First-principles data

r2SCAN run on Sc3Ru2RhAl3 in P-62m finished: N_3d(EF) of Sc in states/(eV·Sc atom) = 0.70, N_4d(EF) of Ru in states/(eV·Ru atom) = 0.71, N_4d(EF) of Rh in states/(eV·Rh atom) = 0.34, N_3p(EF) of Al in states/(eV·Al atom) = 0.59
r2SCAN run on CoFeCaAs2 in No. 119 finished: average Ca Bader charge = 1.45 e, average Fe Bader charge = 0.40 e, average Co Bader charge = 0.12 e, average As Bader charge = -0.99 e
r2SCAN run on Ca6ON2F3 in C2/m finished: elastic stiffness C11 = 166 GPa, elastic stiffness C12 = 43.0 GPa, elastic stiffness C13 = 33.5 GPa, elastic stiffness C22 = 130 GPa, elastic stiffness C23 = 25.5 GPa, elastic stiffness C33 = 148 GPa
r2SCAN run on VMo2B4 in Immm finished: real part ε1 of the complex permittivity for 633 nm light = -8.5, absorptive part ε2 of the complex permittivity for 633 nm light = 18
r²SCAN+rVV10 run on BiHg2K2 in No. 71 finished: interband ε2 at 0.5 eV = 0.86, interband ε2 at 0.75 eV = 1.5, interband ε2 at 1 eV = 3.1, interband ε2 at 1.25 eV = 4.7, interband ε2 at 1.5 eV = 5.8, interband ε2 at 2 eV = 23
HSE06 run on KCoAu3C6N6 in No. 149 finished: calculated band gap = 2.86 eV
r2SCAN run on Ga3NiSc6 in No. 11 finished: N_3d(EF) of Sc in states/(eV·Sc atom) = 0.86, N_3d(EF) of Ni in states/(eV·Ni atom) = 0.27, N_4s(EF) of Ga in states/(eV·Ga atom) = 0.018, N_4p(EF) of Ga in states/(eV·Ga atom) = 0.26
r2SCAN run on PaCa2P3 in No. 12 finished: mh* (2° from a*) = 2.1 m₀, hole effective mass along b = 2.2 m₀, m* of holes at 2° from the c-axis = 2.3 m₀